First-principles data

- hexagonal TiCo6Ge4Si2 (space group P-6m2): PBEsol formation energy -0.5 eV per atom
- hexagonal MoRe6Co (space group P-6m2): PBEsol formation energy 0.1 eV per atom